ordered LaAs0.5Sb0.375P0.125 (I4/mmm), +4.5% axial strain along [001] at fixed cross-section by DFT-r2SCAN -> mean NN distance 3.137 Å, minimum distance from P to its nearest neighbors 3.066 Å, longest P–X distance (X = first-shell neighbor) 3.244 Å
Rh2LaSi2 (I4/mmm), keeping the URh2Si2 lattice by DFT-PBEsol -> mean NN distance 2.494 Å, ⟨d_NN⟩ (La site, 16-fold coordination) 3.128 Å
Cs2Hg2Te3 (C2/m), +1.5% shear strain between [100] and [010] by DFT-HSE06 -> mean NN distance 3.086 Å, minimum distance from Te to its nearest neighbors 2.823 Å, longest Te–X distance (X = first-shell neighbor) 3.045 Å
Sc3S2 (R-3m), -4.5% equibiaxial strain in (10-10), other strain components zero by DFT-r2SCAN -> mean NN distance 2.505 Å, minimum distance from Sc to its nearest neighbors 2.504 Å, longest Sc–X distance (X = first-shell neighbor) 2.553 Å
ordered Cd0.5Zn0.5Se0.875Te0.125 (P3m1), strained +4.5% in shear between [11-20] and [0001] by DFT-HSE06 -> mean NN distance 2.544 Å, minimum distance from Zn to its nearest neighbors 2.467 Å, longest Zn–X distance (X = first-shell neighbor) 2.552 Å
TaPd3TeSe7 (Pm), +2.4% axial strain along [001] at fixed cross-section by r2SCAN+D3(BJ) -> mean NN distance 2.526 Å, minimum distance from Pd to its nearest neighbors 2.487 Å
ordered In0.375Ga0.5Al0.125P (Pm), strained +2.25% in shear between [100] and [010] by DFT-r2SCAN -> mean NN distance 2.392 Å, minimum distance from In to its nearest neighbors 2.491 Å, longest In–X distance (X = first-shell neighbor) 2.559 Å
RbUO3Cl (P21/m), +3% uniaxial strain along [100], other dimensions held by DFT-r2SCAN -> mean NN distance 2.261 Å, minimum distance from Rb to its nearest neighbors 2.916 Å, longest Rb–X distance (X = first-shell neighbor) 3.737 Å
NiCuCoTi (F-43m), keeping the TiCoCuAl lattice by DFT-r2SCAN (remark: doubtful) -> mean NN distance 2.546 Å, ⟨d_NN⟩ (Ni site, 8-fold coordination) 2.546 Å
CoAu5 (Cmmm), on the lattice of CoPt5 by DFT-PBEsol -> mean NN distance 2.690 Å, ⟨d_NN⟩ (Au site, 12-fold coordination) 2.735 Å
Ag5FCl4 (I4/mmm), +2.4% equibiaxial strain in (001), other strain components zero by DFT-r2SCAN -> mean NN distance 2.567 Å, minimum distance from F to its nearest neighbors 2.495 Å, longest F–X distance (X = first-shell neighbor) 2.633 Å
FeGa3 (iron trigallide) (P42/mnm), strained +2.25% in shear between [100] and [001] by DFT-r2SCAN -> mean NN distance 2.352 Å, minimum distance from Ga to its nearest neighbors 2.333 Å, longest Ga–X distance (X = first-shell neighbor) 2.495 Å
Al3Y2 (Cmcm), keeping the Y2Ga3 lattice by DFT-r2SCAN -> mean NN distance 2.705 Å, mean distance between the Al site and its first-shell neighbors 2.454 Å
FeCoPd4Cu10 (C2/m), on the lattice of FeCoPd4Ni10 by DFT-PBEsol -> mean NN distance 2.457 Å, mean distance between the Cu site and its first-shell neighbors 2.498 Å
Sn4SO7 (R3), +1.5% shear strain between [0001] and [1-100] by DFT-HSE06 -> mean NN distance 2.107 Å, minimum distance from S to its nearest neighbors 2.380 Å, longest S–X distance (X = first-shell neighbor) 2.381 Å
Pt6TiY (P4/mmm), strained +2.25% in shear between [110] and [001] by DFT-r2SCAN -> mean NN distance 2.752 Å, minimum distance from Y to its nearest neighbors 2.838 Å, longest Y–X distance (X = first-shell neighbor) 2.954 Å
MnLi2Cl4 (I-4), collinear up-up-down state by DFT-PBEsol -> mean NN distance 2.340 Å
ordered Hf0.75Ti0.25RhAs (Pm), keeping the Hf3TiRh4Si4 lattice by DFT-r2SCAN -> mean NN distance 2.509 Å, ⟨d_NN⟩ (As site, 9-fold coordination) 2.616 Å
WTa2O8 (P1), keeping the V2WO8 lattice by DFT-PBEsol -> mean NN distance 1.821 Å, ⟨d_NN⟩ (Ta site, 2-fold coordination) 1.841 Å
Sr3CdSb2O9 (P-3m1), on the lattice of Sr3ZnSb2O9 by DFT-HSE06 -> mean NN distance 2.109 Å, ⟨d_NN⟩ (Cd site, 6-fold coordination) 2.133 Å
Ti3TaSe6Te2 (P-6m2), keeping the TaMo3Se6Te2 lattice by rev-vdW-DF2 -> mean NN distance 2.611 Å, ⟨d_NN⟩ (Ti site, 6-fold coordination) 2.544 Å
Mn6CrTi5 (Immm), keeping the V5CrMn6 lattice by DFT-r2SCAN -> mean NN distance 2.427 Å, ⟨d_NN⟩ (Ti site, 8-fold coordination) 2.473 Å
GaRu8 (I4/mmm), keeping the Co8Ga lattice by DFT-r2SCAN -> mean NN distance 2.477 Å, ⟨d_NN⟩ (Ru site, 12-fold coordination) 2.503 Å
ordered YGa2Sc0.5Al0.5N4 (Amm2), -3% axial strain along [001] at fixed cross-section by DFT-HSE06 -> mean NN distance 1.967 Å, minimum distance from Sc to its nearest neighbors 2.015 Å, longest Sc–X distance (X = first-shell neighbor) 2.081 Å